Computed values

Zr2AlP (Pmn21) by PET-MAD-S 1.6 (machine-learned potential) => Voigt–Reuss–Hill shear modulus 81.43 GPa, Young's modulus E in the Hill approximation 201.2 GPa, Γ-point frequency of the computational cell's topmost phonon branch 380.3 cm^-1